We ran r2SCAN's bands fitted to HSE06's (with spin-orbit coupling) on CdSbP (space group C2) (temperature: 600, bands: hse06, carriers: electrons, doping: 19) and found that its Eg used (HSE06+SOC) is 0.69 eV. We ran r2SCAN's bands fitted to HSE06's (with spin-orbit coupling) on CaSn2O3 (space group Pnma) and found that its Eg used (HSE06+SOC) is 1.61 eV. We ran r2SCAN's bands fitted to HSE06's (with spin-orbit coupling) on Zn2SiSe4 (space group I-4) (temperature: 600, bands: hse06, carriers: holes, doping: 19) and found that its Eg used (HSE06+SOC) is 2.69 eV. We ran r2SCAN's bands fitted to HSE06's (with spin-orbit coupling) on CdI2-type SnSe2 and found that its Eg used (HSE06+SOC) is 1.07 eV. We ran r2SCAN's bands fitted to HSE06's (with spin-orbit coupling) on Zn2SnGeP4 (space group I-4) and found that its Eg used (HSE06+SOC) is 1.86 eV. We ran r2SCAN's bands fitted to HSE06's (with spin-orbit coupling) on ordered Mg0.8Cd0.2Se (space group I-4) (temperature: 600, bands: hse06, carriers: electrons, doping: 19) and found that its Eg used (HSE06+SOC) is 3.06 eV. When Sr2BiScO6 (space group P2_1/c) is calculated with r2SCAN's bands fitted to HSE06's (with spin-orbit coupling), the Eg used (HSE06+SOC) is 3.79 eV. When Zn2Ge2AsP3 (space group C2) is calculated with r2SCAN's bands fitted to HSE06's (with spin-orbit coupling), the Eg used (HSE06+SOC) is 1.81 eV.